{"formula": "(0001) surface of β-Si3N4 with NH2 and NH coverages of 6.0 and 6.0 nm⁻²", "case": "F atom (bonded to C; 2.2 Å above the adsorbate-free surface's top heavy atom; one of 3 alike) of intact adsorbed hexafluoroacetylacetone (enol), adsorbate coverage of 0.67 per nm²", "xc": "r²SCAN on r²SCAN+rVV10 geometries", "remark": "at best metastable, as a reacted form is lower", "ground-state Bader charge of F [e]": -0.67, "Bader atomic charge q(F) in the core-hole final state, hole charge counted [e]": 0.06, "increase in the adsorbate's Bader electron population with the core hole (an overestimate of the charge transfer)": 0.09, "range of initial-state F 1s core-level shifts among like atoms (max − min) [eV]": 0.19}
{"formula": "gas-phase dissociation HfF2(NMe2)2⁻ → HfF2(NMe2)⁻ + NMe2", "xc": "ωB97M-V//ωB97X-D3(BJ)", "remark": "not checked against measurements; the ion is at best metastable; a dipole-bound anion wouldn't show in this basis", "ΔE_diss(0 K) [eV]": 3.13}
{"formula": "low-density a-InGaZnO4 (ρ = 5.53 g/cm³)", "case": "Zn atom (bonded to 4 O; to 5 O without the defect; 2.66 Å from the defect) at an O vacancy holding one H (charge -1; as H on metal; the missing O was bonded to 1 In, 1 Ga and 2 Zn; nearest metals Ga at 1.9 Å, Zn at 2.0 Å, In at 2.2 Å, Zn at 2.7 Å and Ga at 3.5 Å)", "xc": "r2SCAN meta-GGA", "remark": "not checked against measurements; a learned potential made the glass; it may ionize in a larger cell; metals trap two of the electrons, and in HSE06 such forms are almost never as stable as charge +1; without the cell's charged background, about 0.2 eV higher per unit of positive charge; with the core hole its sign may differ", "Zn 1s XPS binding energy shift (initial-state approximation) referenced to the mean of all Zn sites in the defect-free film [eV]": 0.07, "initial-state zinc 1s core-electron binding energy minus that of the same atom without the defect [eV]": 0.17}
{"formula": "amorphous In-Ga-Zn oxide (In:Ga:Zn = 10:1:1)", "case": "O atom (bonded to 4 In; 3.45 Å from the defect) at interstitial H (charge -1; as H on metal; nearest metals In at 1.9 Å, In at 2.2 Å, In at 2.5 Å, In at 3.4 Å and In at 3.6 Å)", "xc": "HSE06 on r²SCAN geometries", "remark": "such values missed their lab check; a learned potential made the glass; usually not the lowest form at this charge; includes a lasting rearrangement of the glass", "nuclear quadrupole coupling constant C_Q of ¹⁷O [MHz]": 1.12}
{"formula": "gaseous Zr(tBu)Cl3", "case": "name: (tert-butyl)trichlorozirconium", "xc": "B2GP-PLYP-D3(BJ)//ωB97X-D3(BJ)", "remark": "not checked against measurements", "first vertical ionization energy [eV]": 8.87, "adiabatic IP [eV]": 8.13, "electron affinity at the fixed neutral geometry [eV]": 0.51, "electron affinity E(optimized neutral) − E(optimized anion) [eV]": 1.07, "vertical detachment energy of the anion [eV]": 1.59}
{"formula": "zincblende gallium arsenide", "sg": "#216", "case": "As–O defect pair (As_Ga–O_As), lowest formation energy configuration for each q", "xc": "HSE06 hybrid DFT", "remark": "a charge isn't stable at this strain", "CTL (+1/-1) referenced to the valence band edge, cell volume changed hydrostatically by +1.5% [eV]": 1.214, "thermodynamic transition level +1/-1 above the valence band edge for +2% biaxial strain on (001), in the most stable defect orientation [eV]": 1.008}
{"formula": "W(NtBu)2(NMe2)2 adsorbed on α-quartz SiO2(0001) with 9.7 geminal silanols per nm²", "case": "coverage 0.70 per nm², intact", "xc": "r²SCAN+rVV10", "remark": "at best metastable, as a reacted form is lower in r2SCAN+rVV10", "deformation energy of the surface [eV]": 0.31, "adsorbate contribution to the deformation energy [eV]": 0.17, "interaction energy of the deformed adsorbate and surface [eV]": -1.34, "non-local dispersion part of the adsorption energy [eV]": -0.62}
{"formula": "amorphous In-Zn oxide (In:Zn = 1:3)", "case": "O atom (bonded to 2 In and 2 Zn; 2.94 Å from the defect) at an O vacancy (charge +2; the missing O was bonded to 2 In and 2 Zn; nearest metals In at 2.2 Å, Zn at 2.5 Å, Zn at 2.5 Å, In at 2.7 Å and In at 3.2 Å)", "xc": "HSE06 on r²SCAN geometries", "remark": "such values missed their lab check; a learned potential made the glass", "nuclear quadrupole coupling constant C_Q of ¹⁷O [MHz]": -3.34}
{"formula": "the aqueous equilibrium [Fe(C2H3N3)(H2O)5]³⁺ ⇌ [Fe(C2H3N3)(OH)(H2O)4]²⁺ + H⁺", "case": "ligand, in any protonation state: 1,2,4-triazole", "xc": "PBE0-D3(BJ)/SMD//B3LYP-D4 with no outer waters and a literature proton hydration energy", "remark": "the same calculation in ωB97M-V/SMD missed its lab check; the method's mean absolute error on like measurements is 4.1 log units", "acidity constant pK_a at 25 °C": -5.7}
{"formula": "gaseous RhMe(CO)3", "case": "name: tricarbonyl(methyl)rhodium", "xc": "ωB97X-D3(BJ)", "zero-point energy [eV]": 1.655}
{"formula": "hydroxylated monoclinic ZrO2(-111), with 4.5 bridging OH per nm²", "case": "reaction O-H* + Ru(EtCp)(NC4H4) → O-Ru(NC4H4)* + EtCpH (Ru(EtCp)(NC4H4) = (ethylcyclopentadienyl)(pyrrolyl)ruthenium), 1.33 nm² cell", "xc": "rev-vdW-DF2//r²SCAN+rVV10", "remark": "not checked against measurements", "reaction energy from the separated reactants to the adsorbed products [eV]": 0.19, "ΔEr for non-interacting reactants going to non-interacting products [eV]": 1.68, "ΔEr for non-interacting reactants going to non-interacting products, with the surface annealed [eV]": 1.12, "desorption energy E_des of the gas-phase product [eV]": 1.49}
{"formula": "a single Cu adatom at a close-packed step of Ta(110)", "xc": "transition-state theory on r²SCAN+rVV10 with PBEsol's prefactor", "remark": "this method missed its lab check on barriers; the slab's magnetism may be an artefact", "hopping rate per path along the step edge, at its foot, at 25 °C [s⁻¹]": 720000, "hopping rate per path along the step edge, at its foot, at 100 °C [s⁻¹]": 1.5e+07, "hopping rate per path along the step edge, at its foot, at 250 °C [s⁻¹]": 4.7e+08, "hopping rate per path along the step edge, at its foot, at 400 °C [s⁻¹]": 3.2e+09}